[r2SCAN on r2SCAN+rVV10 geometries] bare Ru(0001), O atom (bonded to C and Al, and to Ru of the surface) of intact adsorbed AlMe2(OiPr), coverage 0.99 per nm² (remark: at best metastable, as a reacted form is lower): Bader effective charge of oxygen in the ground state = -1.32 e, O Bader charge (core-hole state, incl. hole charge) = -0.81 e, core-hole-induced increase in the adsorbate's Bader electron count (overestimates CT) = 0.51
[DFT (r2SCAN)] B4 ZnO, cadmium substituting for zinc, charge 0, atom: O with 3 Zn at 1.95 to 1.96 Å and 1 Cd at 2.16 Å, 2.2 Å from the defect: ground-state partial charge on oxygen from Bader analysis = -1.25 e, defect-induced change in the Bader charge on oxygen = 0.02 e
[DFT (r2SCAN)] bixbyite In₂O₃, sulfur substituting for oxygen, charge 0: net atomic charge from Bader analysis for one O atom 3.3 Å from the center of the defect = -1.29 e, ⟨q_Bader⟩ over 2 O atoms at 3.4 Å from the defect centre = -1.29 e, ⟨q_Bader⟩ over 2 O atoms at 3.6 Å from the defect centre = -1.29 e, net atomic charge from Bader analysis for one O atom 4.3 Å from the center of the defect = -1.28 e, net atomic charge from Bader analysis for one O atom 4.4 Å from the center of the defect = -1.28 e, net atomic charge from Bader analysis for one O atom 4.5 Å from the center of the defect = -1.28 e
[r2SCAN on r2SCAN+rVV10 geometries] fluorinated monoclinic HfO₂(1̄11) surface (18.3 F/nm²), surface O atom (bonded to 3 Hf; 4.7 Å below the adsorbate-free surface's top heavy atom; one of 3 alike) beside intact adsorbed SiMe3Cl, coverage 0.76 per nm² (remark: the surface is metastable, as it has a lower form; a bond of the surface opens): Bader effective charge of oxygen in the ground state = -1.27 e, O Bader charge (core-hole state, incl. hole charge) = -0.77 e, range (max − min) of O 1s shifts over like atoms in the initial-state approximation = 0.33 eV